First-principles data

reactant complex of the gas-phase oxidative addition Cu(hfac) + HI → CuH(hfac)I, singlet; hfac: hexafluoroacetylacetonate | r2SCAN-D4//ωB97X-D3(BJ) (remark: not checked against measurements) | enthalpy minus the summed enthalpies of the isolated reactants, all at 298 K: -97.9 kJ/mol